crystal	system	method	remark	E_ads before reaction (negative = bound) [eV]
2×1-reconstructed Si(100) with each dimer atom terminated by one H	reaction Si-H* + B2H6 → Si-B2H5* + H2 (ligand exchange on a hydrogen-ended surface), 1.18 nm² cell	ωB97M-V//r2SCAN+rVV10	not checked against measurements	-0.26